Within rSCAN, YSc3O6 [R-3] is found to have a formation energy per atom of -3.80 eV per atom.